Computed values

When the band of the bend of SiH bonded to three Si (4 modes per cell) at the reacting site before the step Si-H* + MoO2Cl2 → Si-MoO2Cl* + HCl on H–Si(100)(2×1) with one Si–H bond per dimer atom (cell area 1.2 nm²) is calculated with PBEsol, the intensity-weighted ⟨ν̃_harm⟩ is 583 cm-1. We ran rev-vdW-DF2 on the band of the bend of OH bonded to Si (the highest in wavenumber of 4 such; one mode per cell) at the reacting site before the step O-H* + SiMe3(NMe2) → O-SiMe2(NMe2)* + CH4 on amorphous SiO2 surface with 4.1 OH groups per nm² (cell area 1.5 nm²) (remark: such values missed their lab check in r2SCAN+rVV10; one small patch, and a learned potential made the glass) and found that its band position (harmonic approximation) is 1143 cm-1.